Computed values

According to r2SCAN on r2SCAN+rVV10 geometries, a surface Ga atom (bonded to 3 O, and to Cl of the adsorbate; level with the adsorbate-free surface's top heavy atom) beside reacted BCl3 (split into BCl2 (on Ga and O) and Cl (on Ga)) on clean (010) surface of β-Ga2O3 (areal coverage of 0.73 per square nanometer) (remark: the surface is metastable, as it has a lower form; other products may be lower) has a Bader atomic charge q(Ga) in the electronic ground state of 1.85 e and a Bader charge of Ga with the core hole (hole charge included) of 2.19 e.